According to r2SCAN on HSE06 geometries, a complex of Li at the Al position and Ti at the Al position (LiAl–TiAl) in w-AlN (charge +1, spin 1, about C1 symmetry, nucleus: N with 3 Al at 1.89 to 1.90 Å and 1 Li at 2.28 Å, 3.45 Å from the atom with the most spin) (remark: the ground state is unsure) has a ¹⁴N nuclear quadrupole coupling constant of 4.91 MHz and a net spin within the atom's Voronoi cell of 0.671 electrons.

At the r2SCAN on HSE06 geometries level, boron-site copper in c-boron nitride (charge 0, spin 1, about C2v symmetry, nucleus: N with 4 B at 1.55 to 1.57 Å, 3.98 Å from the atom with the most spin, mean of 2 alike) shows a ¹⁴N nuclear quadrupole coupling constant of -0.12 MHz and a net spin within the atom's Voronoi cell of 0.029 electrons.

According to r2SCAN on HSE06 geometries, Tc on Si's site in β-Si3N4 in P63/m (charge +1, spin 1, about Cs symmetry, nucleus: N with 2 Si at 1.73 to 1.75 Å and 1 Tc at 1.88 Å, 1.88 Å from the atom with the most spin, mean of 2 alike) has a ¹⁴N nuclear quadrupole coupling constant of -1.74 MHz and a net spin within the atom's Voronoi cell of 0.142 electrons.